YAG (Y3Al5O12) (space group Ia-3d), interstitial Cl by r2SCAN meta-GGA => nearest-neighbor Cl-O distance (charge state +3) 1.64 Å